AuIn2 (space group Fm-3m), Cr substituting for Au, 1 in 8; PBEsol+DMFT; maximum long-time d-shell magnetic moment in the paramagnetic phase: 4.089 Bohr magnetons; max. d-shell μ_inst: 4.209 Bohr magnetons
SrReF6 (space group Fm-3m), (001) surface, 13.0 Å film; HISS; theoretical bandgap: 4.77 eV
MgCr5Se8 (space group I-4m2, #119); DFT-r2SCAN; DOS near EF (about ±0.4 eV): 0.210 states/eV per atom; spin polarisation near the Fermi level: 99.93 %; maximum spin magnetic moment on a single atom: 3.722 Bohr magnetons
(001) AgAl surface (space group P21/m, #11), slab thickness = 13.3 Å; r2SCAN+D3(BJ)-ATM+SOC; vacuum work function: 4.47 eV
Co2CuAl2 (space group I4/mmm), (110) surface, 6.0 Å film; DFT-PBEsol; DOS near EF (about ±0.2 eV): 0.869 states/eV per atom; spin polarisation near the Fermi level: -45.32 %; maximum spin magnetic moment on a single atom: 1.245 Bohr magnetons
In2Al2Te5S (space group Cm); GW (G0W0@PBE); theoretical bandgap: 1.05 eV
FeSi-type PtAl, Cr dopant on an Al site (Cr_Al), 1/16 substitution; DFT-PBEsol; DOS near EF (about ±0.4 eV): 0.278 states/eV per atom; spin polarisation near the Fermi level: 35.01 %; total magnetic moment per cell: 2.795 Bohr magnetons; maximum spin magnetic moment on a single atom: 2.866 Bohr magnetons
Ca5Au4In (space group P4/mmm, #123); DFT-HSE06; DOS near EF (about ±0.2 eV): 0.504 states/eV per atom
La2Y3LuO9 (space group P3m1, #156), neutral O vacancy defect (Vac_O) (site 5 of 9), 45-site supercell, all Δμ = 0 relative to the elemental phases; DFT-PBEsol; energy of formation: 6.56 eV
Nb4AlC2 (space group Cmcm, #63), Cd dopant on an Al site (Cd_Al), 1/4 substitution; DFT-PBEsol (remark: doubtful: it relaxed to a cell whose proportions differ from the given one's by over 8%); DOS near EF (about ±0.4 eV): 0.437 states/eV per atom
(110) cubic ceria surface, slab thickness = 9.5 Å; DFT-r2SCAN; surface energy per unit area: 1.24 J m-2; vs experimental value: CeO2 (Fm-3m): mean surface energy = 0.86 J/m² (surface enthalpy, hydrated surface, averaged over facets, calorimetry on nanoparticles)
Fe4As3PSe4 (space group P1); DFT-HSE06; average nearest-neighbor distance around As (CN = 4): 2.396 Å
(100) ordered Mg0.2Cd0.8Se surface (space group I-4, #82), slab thickness = 9.6 Å; DFT-r2SCAN; surface energy per unit area: 0.69 J m-2
(001) RbHgBr3 surface (space group C2/m, #12), slab thickness = 15.3 Å; DFT-PBEsol; surface energy per unit area: 0.07 J m-2
(010) Mg2Rh3Si surface (space group Cmmm, #65), slab thickness = 12.7 Å; r2SCAN+SOC; vacuum work function: 4.43 eV
SrNbO3 (space group R-3c, #167); DFT (LDA); DOS near EF (about ±0.2 eV): 0.264 states/eV per atom
RuIr2Co (space group I4/mmm), (100) surface, 7.5 Å film; vdW-DF2; DOS near EF (about ±0.2 eV): 1.632 states/eV per atom
Sc4SbTeS2 (space group P2/m, #10); DFT-r2SCAN; B0: 84 GPa
Cs2CaMnF6 (space group Fm-3m, #225), neutral F vacancy defect (Vac_F), 30-atom host supercell; DFT-HSE06 (remark: doubtful: the moment doesn't fit the electron count, so bands are partly filled on this k-mesh); theoretical width of the largest electronic gap close to EF: 3.123 eV; theoretical energy gap between occupied and unoccupied states: 0.000 eV; total magnetic moment per cell: 14.5 Bohr magnetons; maximum spin magnetic moment on a single atom: 4.498 Bohr magnetons
Cs2Cd2SPo2 (space group C2/m), (010) surface, 11.8 Å film; DFT-HSE06; mean distance to the closest neighbouring atom: 2.876 Å; extent of the slab's atomic coordinates along the surface normal: 10.02 Å; min. internuclear distance: 2.420 Å
LaAu2ZnGa2 (space group P-3m1, #164); LDA (VWN); theoretical bandgap: 0.00 eV
(001) IrBiO4 surface (space group P21/c, #14), slab thickness = 11.0 Å; DFT-HSE06; vacuum work function: 5.61 eV
(110) CsCl-type VRu surface, slab thickness = 6.3 Å; r2SCAN+SOC; surface energy per unit area: 2.49 J m-2
Y4RhAl (space group F-43m, #216); optB88-vdW (remark: doubtful: it includes the strain energy of another functional's geometry); heat of formation: -0.54 eV per atom
Cs2SrF4 (space group I4/mmm, #139), K dopant on a Cs site (K_Cs), 1/10 substitution; DFT-r2SCAN; theoretical width of the largest electronic gap close to EF: 6.435 eV; theoretical energy gap between occupied and unoccupied states: 6.435 eV
Ba3Ti2SnO9 (space group Cmm2, #35), neutral antisite Sn on the Ti sublattice (Sn_Ti), 30-atom host supercell; HSE12s; theoretical width of the largest electronic gap close to EF: 4.773 eV; theoretical energy gap between occupied and unoccupied states: 4.773 eV
copper(II) tantalate (space group P-1, #2); HSE12s (remark: not the ground state); theoretical bandgap: 4.80 eV; vs experimental value: CuTa2O6 (phase not stated): band gap = 2.4 eV (approximate)
WTiSn2S8 (space group C2/m, #12), neutral Sn vacancy defect (Vac_Sn), 24-site supercell, all Δμ = 0 relative to the elemental phases; DFT-HSE06 (remark: doubtful: it includes the strain energy of another functional's geometry); energy of formation: 3.01 eV
Sn4Si4C5Ge3 (space group P1, #1), Al dopant on a Si site (Al_Si) (site 2 of 4), 1/8 substitution; MACE-MPA-0 (machine-learned potential); substitution energy: -0.15 eV
Ti4SnBiN2 (space group P-6m2, #187); DFT-PBEsol; minimum optical phonon frequency ω_min at the Γ point (imaginary modes negative): 61.08 cm^-1
Co3AuSb12 (space group R-3), neutral Co-on-Sb antisite (next to 1 Au, 1 Co and 2 Sb), 32-atom cell; DFT-r2SCAN; mean radial shift ⟨Δr⟩ of the defect's first neighbours (negative if inward): -0.122 Å; maximum atomic displacement in the host lattice: 0.254 Å
Cs2RbNa15As6 (space group P31m, #157); DFT-HSE06 (remark: doubtful: it includes the strain energy of another functional's geometry); enthalpy of mixing ΔH_mix from the P3m1 end members RbNa5As2 and CsNa5As2: 1.663 meV atom⁻¹